r2SCAN run on CaPd4GaSn2 in R-3m finished: L* (CIELAB colour) = 79, CIELAB red-green coordinate a* = 2, CIELAB yellow-blue coordinate b* = 12, C*ab = 12
r2SCAN run on tetragonal Sc2Sn3Bi in I41/amd finished: D(EF) = 0.40 per eV per atom
r²SCAN + spin-orbit coupling run on full-Heusler Co2MnSi finished: Co orbital moment for magnetization along the a axis = 0.020 μB, Mn orbital moment for magnetization along the a axis = 0.010 μB
r2SCAN run on tetragonal Mn3Si4 in I4/mmm finished: imaginary dielectric function ε2 (interband only) at 0.5 eV = 17, imaginary dielectric function ε2 (interband only) at 0.75 eV = 12, imaginary dielectric function ε2 (interband only) at 1 eV = 11, imaginary dielectric function ε2 (interband only) at 1.25 eV = 12, imaginary dielectric function ε2 (interband only) at 1.5 eV = 9.7, imaginary dielectric function ε2 (interband only) at 2 eV = 17
r2SCAN run on tetragonal BaGaAl in P4/nmm finished: reflectance at 450 nm = 53 %, reflectance at 550 nm = 57 %, reflectance at 633 nm = 56 %, reflectance at 650 nm = 56 %
r2SCAN run on YbAu3 in Pmmn finished: partial DOS of Yb 5d states at EF per eV and Yb atom = 0.46, partial DOS of Yb 4f states at EF per eV and Yb atom = 3.66, partial DOS of Au 5d states at EF per eV and Au atom = 0.069
r²SCAN+rVV10 run on Ba8SbP3I4 in R-3m finished: Ba 5p orbital occupancy per atom = 6.0, barium 5p band centre (filled states only, valence band top at zero) = -12.96 eV, Sb 5s orbital occupancy per atom = 1.8, antimony 5s band centre (filled states only, valence band top at zero) = -7.16 eV, Sb 5p orbital occupancy per atom = 5.0, antimony 5p band centre (filled states only, valence band top at zero) = -0.32 eV
r²SCAN+U run on orthorhombic SnV2WO8 in Cmmm finished: EFG tensor eigenvalue Vzz for Sn = -18.4 ×10²¹ V/m², tin electric field gradient (EFG) asymmetry parameter = 0.39, EFG tensor eigenvalue Vzz for V = -8.87 ×10²¹ V/m², vanadium electric field gradient (EFG) asymmetry parameter = 0.01, absolute value of eQV_zz/h at the vanadium nucleus = 11.1 MHz, highest zero-field quadrupole resonance frequency of the V nuclei = 2.39 MHz
r²SCAN+U run on cubic CeAc2CrO6 in Fm-3m finished: mean atomic volume = 14.8 A^3/atom
r2SCAN run on tetragonal Pd6CuGa in P4/mmm finished: absolute value of eQV_zz/h at the gallium nucleus = 0.596 MHz, highest zero-field quadrupole resonance frequency of the Ga nuclei = 0.298 MHz
r2SCAN run on Li4ScIn3Si8O24 in P2 finished: closest Si–O contact distance = 1.60 angstrom, closest Li–O contact distance = 2.00 angstrom, closest Sc–O contact distance = 2.01 angstrom, closest In–O contact distance = 2.09 angstrom
r2SCAN run on monoclinic Ca2SnMoO6 in P21/c, 119Sn Mössbauer spectrum finished: isomeric shift of Sn referred to CaSnO3 or SnO2 = 0.17 mm/s, Sn quadrupole splitting = 0.50 mm/s, EFG tensor eigenvalue Vzz for Sn = -5.77 ×10²¹ V/m², tin electric field gradient (EFG) asymmetry parameter = 0.54
r2SCAN run on CrNi14Ir in Amm2 finished: partial DOS of Cr 3d states at EF per eV and Cr atom = 1.16, partial DOS of Ni 3d states at EF per eV and Ni atom = 1.03, partial DOS of Ir 5d states at EF per eV and Ir atom = 0.78
HSE06 run on orthorhombic Pt2ZrSi in Cmcm finished: theoretical Eg = 0.00 eV
r²SCAN+U run on triclinic FeSc2VO6 in P1 finished: hull distance = 49 meV/atom, crystal density = 4.43 g/cc
r²SCAN+rVV10 run on monoclinic HfGe2F8 in C2/m finished: mean atomic volume = 15.0 A^3/atom
r2SCAN run on monoclinic Zr3FeIr2Ga2Al in Cm finished: theoretical fundamental gap including spin–orbit effects = 0.00 eV
r2SCAN run on cubic Na3PS3 in P213 finished: theoretical Eg = 2.85 eV
r2SCAN run on tetragonal NiAl2 in I4/mmm finished: imaginary dielectric function ε2 (interband only) at 0.5 eV = 37, imaginary dielectric function ε2 (interband only) at 0.75 eV = 23, imaginary dielectric function ε2 (interband only) at 1 eV = 10, imaginary dielectric function ε2 (interband only) at 1.25 eV = 11, imaginary dielectric function ε2 (interband only) at 1.5 eV = 11, imaginary dielectric function ε2 (interband only) at 2 eV = 11
r2SCAN run on orthorhombic CaNiGa2 in Cmcm finished: EFG tensor eigenvalue Vzz for Ca = 2.38 ×10²¹ V/m², calcium electric field gradient (EFG) asymmetry parameter = 0.99, absolute value of eQV_zz/h at the calcium nucleus = 2.35 MHz, highest zero-field quadrupole resonance frequency of the Ca nuclei = 0.450 MHz, EFG tensor eigenvalue Vzz for Ni = -2.19 ×10²¹ V/m², nickel electric field gradient (EFG) asymmetry parameter = 0.70
r2SCAN run on tetragonal NbFe2Ni in P4/mmm finished: D(EF) = 0.47 per eV per atom
r²SCAN+U run on gamma-manganese dioxide in C2/m finished: average Mn Bader charge = 2.04 e, average O Bader charge = -1.02 e
r2SCAN run on orthorhombic CoGaAl in Pnma finished: theoretical Eg = 0.00 eV
HSE06 run on monoclinic K3PuO4(OH)2·2H2O in P21/c finished: theoretical Eg = 3.31 eV
r²SCAN + spin-orbit coupling run on monoclinic IrPSe in P21/c finished: spin-orbit-induced spin splitting in the valence band = 0.00 meV, spin-splitting parameter α of the valence band = 0.00 eV Å, energy separation of the spin-split conduction bands = 0.00 meV, k-linear conduction-band spin-splitting coefficient = 0.00 eV Å
r2SCAN run on rhombohedral FePt4 in R-3m finished: volume magnetization μ0M = 0.64 T, electron spin polarisation at εF = 0.0 %
r2SCAN run on Mg5ZrPd6 in Immm finished: spectral width of the hyperbolic regime = 0.00 eV, mean imaginary part of the interband dielectric function from 800 to 2500 nm = 45
r2SCAN run on monoclinic PtAuSn6 in C2/m finished: formation energy per atom = -0.14 eV/atom
r2SCAN run on triclinic Cd2V2O7 (cadmium pyrovanadate) in P-1 finished: me* (DOS) = 12 m0, effective conduction band density of states (300 K) = 1e+21 per cm³, energy separation to the next conduction band = 0.01 eV, effective mass of holes = 6.0 m0, hole density-of-states effective mass = 9.5 m0, effective valence band density of states (300 K) = 7.4e+20 per cm³
r²SCAN+rVV10 run on monoclinic Ca5YTe6 in C2/m finished: elastic stiffness constant C46 = 13.1 GPa
r2SCAN run on orthorhombic Ti5Co6Cu in Immm finished: net magnetic moment μ = 0.26 Bohr magnetons per atom
HSE06 run on triclinic K2CaSi4O10 in P-1 finished: theoretical smallest valence-to-conduction band separation at the same k-point = 6.23 eV, theoretical fundamental gap including spin–orbit effects = 6.19 eV